Computed values

r2SCAN+rVV10 run on hexagonal molybdenum ditelluride (0001)/potassium selenide (111) interface finished: separation work = 0.227 J/m^2, minimum interfacial distance = 3.48 Å, interface dipole Δ = 0.860 eV
r2SCAN+rVV10 run on Pm-3m ErMg(111) on C2/c CaAl4O7(100) (remark: this method failed a lab check: work of separation) finished: separation work = 1.83 J/m^2
r2SCAN+rVV10 run on titanium trialuminide (101)/hexagonal cadmium sulfide (11-20) interface (remark: this method failed a lab check: work of separation) finished: separation work = 1.64 J/m^2
r2SCAN+rVV10 run on Fm-3m GeTe(110) on Pna21 BiInO3(010) finished: separation work = 0.952 J/m^2, minimum interfacial distance = 1.90 Å, interface dipole Δ = 0.805 eV
r2SCAN+rVV10 run on Pnma Pd3B(010) on R-3m Bi2Te2Se(0001) (remark: this method failed a lab check: work of separation) finished: separation work = 1.36 J/m^2
r2SCAN+rVV10 run on Ta2AlC(0001)/boron arsenide (110) interface (remark: this method failed a lab check: work of separation) finished: separation work = 3.32 J/m^2
r2SCAN+rVV10 run on tantalum ditelluride (20-1)/copper(111) interface finished: separation work = 1.21 J/m^2, minimum interfacial distance = 2.57 Å, work function difference (film minus the substrate) = 0.0585 eV
r2SCAN+rVV10 run on Pm-3m YbIn(111) on Fm-3m Cu(111), fit 2 finished: separation work = 2.51 J/m^2, minimum interfacial distance = 2.61 Å, work function difference (film minus the substrate) = -0.487 eV
r2SCAN+rVV10 run on PtAl(110)/Co2FeAl(110) interface, coincidence cell 2 finished: separation work = 3.57 J/m^2, minimum interfacial distance = 2.40 Å, work function difference (film minus the substrate) = 0.0339 eV
r2SCAN+rVV10 run on Pm-3m HoMg(100) on Fm-3m PaN(100) finished: separation work = 2.18 J/m^2, minimum interfacial distance = 2.33 Å, work function difference (film minus the substrate) = 0.350 eV
r2SCAN+rVV10 run on iron palladium (001)/niobium carbide (100) interface finished: separation work = 3.40 J/m^2, minimum interfacial distance = 1.95 Å, work function difference (film minus the substrate) = 0.494 eV
r2SCAN+rVV10 run on cubic germanium telluride (110)/germanium(110) interface, coincidence cell 2 finished: separation work = 1.14 J/m^2, minimum interfacial distance = 2.61 Å, interface dipole Δ = -0.237 eV
r2SCAN+rVV10 run on R-3m NaYS2(10-14) on P63/mmc WSe2(0001) finished: separation work = 0.321 J/m^2, minimum interfacial distance = 3.54 Å, interface dipole Δ = 0.00959 eV
r2SCAN+rVV10 run on Tl(0001) on Al-ended LiAlO2(101) (γ-LiAlO2 structure) (remark: this method failed a lab check: a work of adhesion's change between two substrates) finished: ideal work of separation (W_sep) = 0.610 J/m^2, metal–substrate work of adhesion Wa (not exceeding 2σ_metal) = 0.610 J/m^2, contact angle θ = 72.5 deg
r2SCAN+rVV10 run on Al5C3N(0001)/zinc metatitanate (0001) interface finished: separation work = 1.11 J/m^2, minimum interfacial distance = 1.98 Å, interface dipole Δ = -0.266 eV
r2SCAN+rVV10 run on bismuth(0001)/CaGa4O7(20-1) interface (remark: this method failed a lab check: work of separation) finished: separation work = 0.380 J/m^2
r2SCAN+rVV10 run on P43212 Cu2S(101) on Pm-3m BaSnO3(110) finished: separation work = 1.03 J/m^2, minimum interfacial distance = 1.86 Å, interface dipole Δ = 0.110 eV
r2SCAN+rVV10 run on lithium(110)/cobalt aluminide (110) interface finished: separation work = 2.13 J/m^2, minimum interfacial distance = 2.41 Å, work function difference (film minus the substrate) = -1.67 eV
r2SCAN+rVV10 run on antimony telluride (0001)/magnesium germanide (111) interface finished: separation work = 0.686 J/m^2, minimum interfacial distance = 2.87 Å, interface dipole Δ = 1.36 eV
r2SCAN+rVV10 run on aluminum fluoride (01−12)–gold(111) interface (remark: this method failed a lab check: a work of adhesion's change between two substrates) finished: ideal work of separation (W_sep) = 0.290 J/m^2, metal–substrate work of adhesion Wa (not exceeding 2σ_metal) = 0.295 J/m^2, contact angle θ = 139 deg
r2SCAN+rVV10 run on I-42d ZnSnAs2(110) on Fm-3m Cs2PtCl6(110) finished: separation work = 0.229 J/m^2, minimum interfacial distance = 2.45 Å, interface dipole Δ = -0.653 eV
r2SCAN+rVV10 run on lead telluride (110)/rubidium auride oxide (110) interface, coincidence cell 2 finished: separation work = 0.684 J/m^2, minimum interfacial distance = 2.09 Å, interface dipole Δ = 2.86 eV
r2SCAN+rVV10 run on cadmium telluride (110)/copper tantalum telluride (110) interface finished: separation work = 0.501 J/m^2, minimum interfacial distance = 2.49 Å, interface dipole Δ = 0.246 eV
r2SCAN+rVV10 run on Fm-3m NdSe(100) on I-4 ZnIn2Se4(100) (remark: this method failed a lab check: work of separation) finished: separation work = 1.04 J/m^2
r2SCAN+rVV10 run on V3Sn(100)/magnesium cyanamide (01-12) interface (remark: this method failed a lab check: work of separation) finished: separation work = 1.08 J/m^2
r2SCAN+rVV10 run on SrCuAs(10-12)/AlInAs2(100) [zincblende (110)] interface finished: separation work = 1.36 J/m^2, minimum interfacial distance = 2.43 Å, interface dipole Δ = -1.39 eV
r2SCAN+rVV10 run on palladium disulfide (001)/barium tungstate (001) interface finished: separation work = 0.441 J/m^2, minimum interfacial distance = 2.83 Å, interface dipole Δ = 0.150 eV
r2SCAN+rVV10 run on Fm-3m Au(100) on I4/mmm SnF4(001) (remark: this method failed a lab check: work of separation) finished: separation work = 0.388 J/m^2
r2SCAN+rVV10 run on I4/mmm In(110) on Pm-3m TmMg(100) finished: separation work = 2.33 J/m^2, minimum interfacial distance = 3.02 Å, work function difference (film minus the substrate) = 0.933 eV
r2SCAN+rVV10 run on neodymium oxybromide (001)/orthorhombic barium titanate (100) interface finished: separation work = 0.506 J/m^2, minimum interfacial distance = 2.86 Å, interface dipole Δ = -0.869 eV
r2SCAN+rVV10 run on ZrRu(110)/tantalum(110) interface finished: separation work = 5.38 J/m^2, minimum interfacial distance = 2.76 Å, work function difference (film minus the substrate) = -0.699 eV
r2SCAN+rVV10 run on Im-3m Li(100) on Pm-3m MgAu(100), fit 4 finished: separation work = 2.32 J/m^2, minimum interfacial distance = 2.57 Å, work function difference (film minus the substrate) = -1.71 eV